Computed values

| formula | symmetry | functional | remark | result |
|---|---|---|---|---|
| sodium palladium indium oxide (Na₄PdIn₃O₈) | C2/m, No. 12 | DFT (r2SCAN) | - | mean spins with what they induce (Pd) 1 μB |
| β-Mn₃Al₉Si | - | DFT (r2SCAN) | - | mean spins with what they induce (Mn) 1.77 μB |
| C₁₂H₂₄Cl₂CuMn₂N₄O₈ | P1̄, No. 2 | r2SCAN+rVV10 | - | mean spins with what they induce (Cu) 1 μB; mean spins with what they induce (Mn) 5 μB |
| Sr3BiO6 | R-3 | DFT (r2SCAN) | - | mean spins with what they induce (O) 0.17 μB |
| MnC4N6 | P42/mnm | DFT (r2SCAN) | - | mean spins with what they induce (Mn) 5 μB |
| Y₂MnO₂Se₂ | P4̄m2, No. 115 | DFT (r2SCAN) | - | mean spins with what they induce (Mn) 5 μB |
| thallium nickel oxide (TlNiO₃) | Pnma, No. 62 | DFT (r2SCAN) | - | mean spins with what they induce (Ni) 1 μB |
| copper chromium hafnium sulfide (CuCrHfS₄) | P2/m, No. 10 | DFT (r2SCAN) | - | mean spins with what they induce (Cr) 3 μB |
| In7IrVO8 | F-43m | DFT (r2SCAN) | - | mean spins with what they induce (V) 1 μB |
| intermetallic Nb₂Co₂Au | P4/mbm, No. 127 | DFT (r2SCAN) | - | mean spins with what they induce (Co) 0.84 μB |
| barium magnesium iron oxide (Ba₂MgFeO₆) | Fm3̄m, No. 225 | DFT (r2SCAN) | - | mean spins with what they induce (Fe) 3.99 μB |
| Mg14MnVO16 | P4/mmm | DFT (r2SCAN) | - | mean spins with what they induce (Mn) 4.95 μB; mean spins with what they induce (V) 2.96 μB |
| intermetallic LaVSn₃ | P6₃/mmc, No. 194 | DFT (r2SCAN) | - | mean spins with what they induce (V) 1.77 μB |
| CoW₃(PO₄)₆ | R3, No. 146 | r2SCAN+U | - | mean spins with what they induce (Co) 3 μB |
| C₇H₆CuMo₂N₄O₇ | P1̄, No. 2 | r2SCAN+rVV10 | - | mean spins with what they induce (Cu) 1 μB |
| potassium thallium manganese bromide (K₃Tl₃MnBr₈) | R3̄m, No. 166 | r2SCAN+U+rVV10 | - | mean spins with what they induce (Mn) 5 μB |
| francium rubidium chromium fluoride (Fr₂RbCrF₆) | Fm3̄m, No. 225 | r2SCAN+U | - | mean spins with what they induce (Cr) 3 μB |
| strontium silver iron fluoride (SrAg₂FeF₈) | P2/m, No. 10 | r2SCAN+U | - | mean spins with what they induce (Ag) 0.50 μB; mean spins with what they induce (Fe) 5 μB |
| RbKMnO4 | Pnma | r2SCAN+U | - | mean spins with what they induce (Mn) 1 μB |
| thallium tungsten fluoride (Tl₂WF₆) | P2₁/c, No. 14 | r2SCAN+U | - | mean spins with what they induce (W) 2 μB |
| calcium chromium nitride (Ca₃CrN₃) | Cmcm, No. 63 | DFT (r2SCAN) | - | mean spins with what they induce (Cr) 1 μB |
| magnesium vanadium oxide (MgVO₂) | Fd3̄m, No. 227 | DFT (r2SCAN) | - | mean spins with what they induce (V) 2.76 μB |
| Zr₂Fe₂Co₂GaAl | P4̄m2, No. 115 | DFT (r2SCAN) | With all its spins parallel, the crystal lies 48 meV per spin above this order in r2SCAN, which is far less than in the model. So its spins don't follow the model, and none of these values can be relied on | mean spins with what they induce (Fe) 1.88 μB; mean spins with what they induce (Co) 0.79 μB |
| CoCrO4 | Pnma | r2SCAN+U | - | mean spins with what they induce (Co) 3 μB |
| Na₄MnSbO₆ | P1, No. 1 | r2SCAN+U | - | mean spins with what they induce (Mn) 4 μB |
| intermetallic ZrZnAl | Imma, No. 74 | DFT (r2SCAN) | - | mean spins with what they induce (Zr) 0.55 μB |
| barium rhodium oxide (Ba₄RhO₆) | R3̄c, No. 167 | DFT (r2SCAN) | - | mean spins with what they induce (Rh) 0.98 μB |
| Fe2SnI8 | C2/m | r2SCAN+U+rVV10 | - | mean spins with what they induce (Fe) 5 μB |
| CoMo₂Sb₂O₁₀ | C2/c, No. 15 | r2SCAN+U | - | mean spins with what they induce (Co) 3 μB |
| PbCdNiF6 | P-31c | r2SCAN+U | - | mean spins with what they induce (Ni) 2 μB |
| C₁₂H₈MnN₂Se₃Sn | P1̄, No. 2 | DFT (r2SCAN) | - | mean spins with what they induce (Mn) 4.96 μB |
| PdSbF6 | Fm-3m | DFT (r2SCAN) | - | mean spins with what they induce (Pd) 1.04 μB |